Task: estimate the PBEsol result for tetragonal CdP₂ [I4₁22].
Answer: formation enthalpy -0.11 eV/atom

Task: estimate the LDA result for K3Fe2Cl7 [I4/mmm] (remark: doubtful: it includes the strain energy of another functional's geometry).
Answer: formation enthalpy -1.41 eV/atom

Q: What does PBE+U give for rhombohedral FeZrO₃ [R3̄]?
A: The formation enthalpy is -2.89 eV/atom.

Task: estimate the PBE result for tetragonal Pb₂TiSnO₆ [P4/mmm].
Answer: formation enthalpy -1.79 eV/atom

Task: estimate the PBE result for orthorhombic HfTi₃Si₈ [Amm2] (remark: doubtful: it includes the strain energy of another functional's geometry).
Answer: formation enthalpy -0.55 eV/atom

Q: What does PET-OMAD-S+D3(BJ) (machine-learned potential) give for orthorhombic Cs₂Sn₂Cl₃I₃ [Pmmm]?
A: The formation enthalpy is -1.39 eV/atom.

Q: What does LDA give for trigonal Ge₂Sc₂Se₅ [P3̄m1] (remark: doubtful: it includes the strain energy of another functional's geometry)?
A: The formation enthalpy is -1.01 eV/atom.

Task: estimate the LDA result for PtSSe [P3m1].
Answer: formation enthalpy -0.46 eV/atom

Q: What does rev-vdW-DF2 give for ZnCu2SnO5 [P3m1]?
A: The formation enthalpy is -1.05 eV/atom.

Q: What does PBEsol give for orthorhombic TaW₃ [Cmmm]?
A: The formation enthalpy is -0.06 eV/atom.

Q: What does LDA give for trigonal ZrSi₂C₃ [P3m1] (remark: doubtful: it includes the strain energy of another functional's geometry)?
A: The formation enthalpy is -0.08 eV/atom.

Q: What does PBE give for HfTiSi4 [F222]?
A: The formation enthalpy is -0.50 eV/atom.

Task: estimate the PBE result for orthorhombic Ho₂NiB₁₀ [Pbam].
Answer: formation enthalpy -0.50 eV/atom

Task: estimate the RPBE result for Sn4GeS3Te2 [R3m] (remark: doubtful: it includes the strain energy of another functional's geometry).
Answer: formation enthalpy -0.22 eV/atom

Q: What does LDA give for cubic HfPtSi [F4̄3m]?
A: The formation enthalpy is -1.04 eV/atom.

Task: estimate the PBE result for ZrMo3Si4 [Pmm2] (remark: doubtful: it includes the strain energy of another functional's geometry).
Answer: formation enthalpy -0.25 eV/atom

Q: What does PBE give for PdRu3SiGe3 [Pm] (remark: doubtful: it includes the strain energy of another functional's geometry)?
A: The formation enthalpy is -0.34 eV/atom.

Q: What does LDA give for InGaTe2 [P3m1]?
A: The formation enthalpy is -0.28 eV/atom.

Task: estimate the PBEsol result for Lu3Si2F [P-4m2].
Answer: formation enthalpy -1.09 eV/atom

Task: estimate the PBE+D3 result for orthorhombic MgSiN₂ [Pna2₁] (remark: doubtful: it includes the strain energy of another functional's geometry).
Answer: formation enthalpy -1.29 eV/atom

Q: What does SCAN give for rhombohedral Y₃Sc₄N₇ [R3m] (remark: doubtful: it includes the strain energy of another functional's geometry)?
A: The formation enthalpy is -2.09 eV/atom.

Task: estimate the LDA result for Zr2PtNiSi4 [Pm].
Answer: formation enthalpy -0.65 eV/atom

Q: What does PBE+D3(BJ) give for trigonal ReSTe [P3̄m1]?
A: The formation enthalpy is -0.11 eV/atom.

Q: What does LDA give for orthorhombic V₃WS₈ [Imm2] (remark: doubtful: it includes the strain energy of another functional's geometry)?
A: The formation enthalpy is -1.12 eV/atom.